First-principles data

When BiMgF6 (P-31c) is calculated with r2SCAN, the bulk modulus B_0 is 34 GPa. When 6H-perovskite Ru2MgBa3O9 is calculated with r2SCAN, the bulk modulus B_0 is 118 GPa. We ran r2SCAN on cubic AlSc3O (Pm-3m, no. 221) and found that its bulk modulus B_0 is 109 GPa. We ran r2SCAN on CaNiSiN (P4/nmm) and found that its bulk modulus B_0 is 127 GPa.